Simulation summary

Task: estimate the r2SCAN result for a (11-1) slab of intermetallic Y5Ni10Al2 in Cm, no. 8 (spin-unpolarized).
Answer: surface energy 1.66 J/m²

Q: What does r2SCAN give for the (001) surface of La2SnO in P4/nmm?
A: The surface energy is 0.48 J/m².

Q: What does r2SCAN give for a (0001) slab of intermetallic LaPt3Au2 in R3m, no. 160?
A: The surface energy is 1.23 J/m².

Q: What does r2SCAN give for a (10-1) slab of monoclinic K3Na(SeO4)2?
A: The surface energy is 0.42 J/m².

Q: What does r2SCAN+U give for a (201) slab of Cs2CrO4 (cesium chromium oxide) in C2/m, no. 12 (spin-unpolarized)?
A: The surface energy is 0.16 J/m².

Task: estimate the r2SCAN result for a (010) slab of intermetallic TaPd3 in Pmmn, no. 59.
Answer: surface energy 1.91 J/m²

Task: estimate the r2SCAN+U result for a (001) slab of Mn2Sc3AlO8 (manganese scandium aluminum oxide) in P21/m, no. 11.
Answer: surface energy 0.63 J/m²

Task: estimate the r2SCAN result for the (110) surface of Si2ON2 in Imm2.
Answer: surface energy 2.22 J/m²